{"formula": "Al5PAsSb3", "sg": "Imm2", "case": "at a pressure of 1 GPa", "xc": "HSE06", "calculated energy band gap [eV]": 1.52}
{"formula": "HfTa2", "sg": "P6/mmm", "xc": "HSE06", "calculated energy band gap [eV]": 0.00}
{"formula": "In2Al3P2Sb3", "sg": "R3m", "case": "at a pressure of 0.5 GPa", "xc": "CAM-B3LYP", "calculated energy band gap [eV]": 2.94}
{"formula": "MgO", "sg": "Fm-3m", "measured": "band gap = 7.8 eV (rock-salt, approximate)", "xc": "DSH", "calculated energy band gap [eV]": 8.28}
{"formula": "PdAgO2", "sg": "Pmmm", "xc": "LAK", "calculated energy band gap [eV]": 0.00}
{"formula": "Mg8SeSTe6", "sg": "Pm", "case": "+2% [010] uniaxial strain, lateral dimensions fixed", "xc": "HSE06", "calculated energy band gap [eV]": 3.20}
{"formula": "K2RuZnC6N6", "sg": "Fm-3m", "xc": "TASK", "calculated energy band gap [eV]": 5.55}
{"formula": "TlAlS2", "sg": "C2/c", "xc": "v2-sregTM", "calculated energy band gap [eV]": 1.69}
{"formula": "GaClBr2", "sg": "P1", "case": "keeping the InClBr2 lattice", "xc": "LDA", "calculated energy band gap [eV]": 2.10}
{"formula": "Al5InAs6", "sg": "P-31m", "xc": "HSE03", "calculated energy band gap [eV]": 0.00}
{"formula": "CsRbAuF6", "sg": "Cm", "xc": "HSE06", "calculated energy band gap [eV]": 0.00}
{"formula": "Zr3C", "sg": "C2/m", "xc": "HSE06", "calculated energy band gap [eV]": 0.00}
{"formula": "IBr (iodine(I) bromide)", "sg": "Cmcm", "xc": "HSE06+D3", "calculated energy band gap [eV]": 2.51}
{"formula": "MgCdZnS3", "sg": "R3m", "case": "+2% [11-20] uniaxial strain, lateral dimensions fixed", "xc": "PBEsol", "calculated energy band gap [eV]": 1.63}
{"formula": "Na3Ca3P2Sb", "sg": "P-62m", "xc": "r²SCAN+D4", "calculated energy band gap [eV]": 1.14}
{"formula": "ZrPt2SSe5", "sg": "P3m1", "case": "+2.25% strain applied along the [0001] axis", "xc": "HISS+SOC", "calculated energy band gap [eV]": 0.27}
{"formula": "TiBr3 (titanium(III) bromide)", "sg": "R-3", "xc": "HISS", "calculated energy band gap [eV]": 3.56}
{"formula": "Pt5Ga", "sg": "P2/m", "xc": "optB86b-vdW", "calculated energy band gap [eV]": 0.00}
{"formula": "211 MAX phase vanadium aluminium carbide", "case": "-2% strain applied along the [11-20] axis", "measured": "unstrained V2AlC (MAX phase, P63/mmc): band gap = 0 eV (a metal, no gap)", "xc": "r²SCAN+D3(BJ)-ATM", "calculated energy band gap [eV]": 0.00}
{"formula": "MgHf2Ti", "sg": "P4/mmm", "xc": "PBEsol", "calculated energy band gap [eV]": 0.00}
{"formula": "Pb2Ge3", "sg": "Imma", "case": "keeping the Sn2Ge3 lattice", "xc": "HISS+SOC", "calculated energy band gap [eV]": 0.00}
{"formula": "W3V", "sg": "Cmcm", "xc": "vdW-DF-C09", "calculated energy band gap [eV]": 0.00}
{"formula": "Te (tellurium)", "sg": "P3_121", "case": "at a pressure of 2 GPa", "measured": "Te (P3121) at ambient pressure: band gap = 0.33 eV (298 K)", "xc": "HSE06", "calculated energy band gap [eV]": 0.51}
{"formula": "W3MoS3Se5", "sg": "P3m1", "xc": "LDA", "calculated energy band gap [eV]": 0.57}
{"formula": "TiCu2Al", "sg": "Fm-3m", "case": "ε_biax = +1% in the (110) plane", "xc": "r2SCAN", "calculated energy band gap [eV]": 0.00}
{"formula": "Ti2AlN MAX phase", "case": "+2% [1-100] uniaxial strain, lateral dimensions fixed", "measured": "unstrained Ti2AlN (MAX phase, P63/mmc): band gap = 0 eV (a metal, no gap)", "xc": "HISS", "calculated energy band gap [eV]": 0.00}
{"formula": "CsRb2Na3P2", "sg": "R-3m", "xc": "r²SCANh", "calculated energy band gap [eV]": 1.02}
{"formula": "InAl6N7", "sg": "R3m", "case": "+1% [0001] uniaxial strain, lateral dimensions fixed", "xc": "PBEsol", "calculated energy band gap [eV]": 1.27}
{"formula": "Li6AsP", "sg": "P-3m1", "case": "m/n superlattice, m = 2, n = 2", "xc": "MVS", "calculated energy band gap [eV]": 1.15}
{"formula": "Mg4NbBiN6", "sg": "Cm", "xc": "B3LYP", "calculated energy band gap [eV]": 2.97}
{"formula": "InSn2", "sg": "Pnnm", "xc": "HSE06", "calculated energy band gap [eV]": 0.00}
{"formula": "AlGeSi6", "sg": "R3", "xc": "OFR2", "calculated energy band gap [eV]": 0.00}